Computed values

With r2SCAN, we obtain for FORu in P21/c a Re(ε) at 633 nm of 2.0 and an absorptive part ε_2 of the complex permittivity for 633 nm light of 7.4.
Calculations on Zr2AuZn in P4/mmm with r2SCAN yield a Re(ε) at 633 nm of -4.0 and an absorptive part ε_2 of the complex permittivity for 633 nm light of 14.
With r2SCAN, we obtain for the barium palladium indium silicide BaPdInSi2 in I4mm a Re(ε) at 633 nm of -3.9 and an absorptive part ε_2 of the complex permittivity for 633 nm light of 9.2.
Calculations on the zirconium nickel arsenide ZrNiAs in P63/mmc with r2SCAN yield a Re(ε) at 633 nm of 9.3 and an absorptive part ε_2 of the complex permittivity for 633 nm light of 23.
Calculations on intermetallic FePdPt2 in P4/mmm with r2SCAN yield a Re(ε) at 633 nm of -16 and an absorptive part ε_2 of the complex permittivity for 633 nm light of 26.
Calculations on intermetallic TiNbCo in Cmcm with r2SCAN yield a Re(ε) at 633 nm of 2.0 and an absorptive part ε_2 of the complex permittivity for 633 nm light of 34.
Calculations on PaTc2Ga in P4/mmm with r2SCAN yield a Re(ε) at 633 nm of 9.3 and an absorptive part ε_2 of the complex permittivity for 633 nm light of 22.
With r2SCAN, we obtain for intermetallic ScRu2Sn in P4/mmm a Re(ε) at 633 nm of 13 and an absorptive part ε_2 of the complex permittivity for 633 nm light of 17.
With r2SCAN, we obtain for the strontium palladium germanide Sr2Pd2Ge in C2/c a Re(ε) at 633 nm of -1.9 and an absorptive part ε_2 of the complex permittivity for 633 nm light of 14.
With r2SCAN, we obtain for the lanthanum gold nitride La3Au2N in C2/c a Re(ε) at 633 nm of -1.4 and an absorptive part ε_2 of the complex permittivity for 633 nm light of 8.9.
Calculations on the terbium ruthenium germanide Tb3Ru2Ge3 in Cmcm with r2SCAN yield a Re(ε) at 633 nm of 4.1 and an absorptive part ε_2 of the complex permittivity for 633 nm light of 15.
With r2SCAN, we obtain for the nickel palladium selenide Ni2PdSe4 in Fd-3m a Re(ε) at 633 nm of -5.7 and an absorptive part ε_2 of the complex permittivity for 633 nm light of 18.
With r2SCAN, we obtain for the calcium gallium nitride Ca2GaN in Cmcm a Re(ε) at 633 nm of 5.6 and an absorptive part ε_2 of the complex permittivity for 633 nm light of 13.
Calculations on intermetallic BaRhBi in C2/m with r2SCAN+rVV10 yield a Re(ε) at 633 nm of 0.08 and an absorptive part ε_2 of the complex permittivity for 633 nm light of 14.
Calculations on the niobium rhodium silicide NbRhSi in Pnma with r2SCAN yield a Re(ε) at 633 nm of 4.1 and an absorptive part ε_2 of the complex permittivity for 633 nm light of 29.
With r2SCAN, we obtain for Fe5Co4 in I4/mmm a Re(ε) at 633 nm of -1.7 and an absorptive part ε_2 of the complex permittivity for 633 nm light of 18.
With r2SCAN, we obtain for Hf3ZrGe2 in Fmm2 a Re(ε) at 633 nm of 4.8 and an absorptive part ε_2 of the complex permittivity for 633 nm light of 15.
With r2SCAN, we obtain for intermetallic Ba4PtGa4 in P42/nmc a Re(ε) at 633 nm of 4.1 and an absorptive part ε_2 of the complex permittivity for 633 nm light of 20.
Calculations on intermetallic Y2PtZn in Amm2 with r2SCAN yield a Re(ε) at 633 nm of -8.8 and an absorptive part ε_2 of the complex permittivity for 633 nm light of 13.
With r2SCAN, we obtain for AsGeS2Sc4 in P2/m a Re(ε) at 633 nm of 6.6 and an absorptive part ε_2 of the complex permittivity for 633 nm light of 12.
Calculations on the barium nickel silicide BaNiSi in P213 with r2SCAN yield a Re(ε) at 633 nm of 6.4 and an absorptive part ε_2 of the complex permittivity for 633 nm light of 24.
With r2SCAN, we obtain for L12 Ni3Sn in Pm-3m a Re(ε) at 633 nm of -15 and an absorptive part ε_2 of the complex permittivity for 633 nm light of 19.
Calculations on CSi3Ti5 in P63/mcm with r2SCAN yield a Re(ε) at 633 nm of 7.4 and an absorptive part ε_2 of the complex permittivity for 633 nm light of 21.
With r2SCAN, we obtain for intermetallic FeOs2Be3 in P63/mmc a Re(ε) at 633 nm of -8.9 and an absorptive part ε_2 of the complex permittivity for 633 nm light of 25.